We ran PET-MAD-S 1.6 (machine-learned potential) on LaScAgGa [F-43m, cubic] and found that its elastic constant C11 is 80.94 GPa, its elastic constant C12 is 55.08 GPa and its elastic constant C44 is -2.55 GPa.
We ran PET-MAD-S 1.6 (machine-learned potential) on SrAg2SbAs [P4/nmm] and found that its elastic constant C11 is 78.60 GPa, its elastic constant C12 is 48.54 GPa, its elastic constant C13 is 55.70 GPa, its elastic constant C33 is 82.58 GPa and its elastic constant C44 is -7.21 GPa.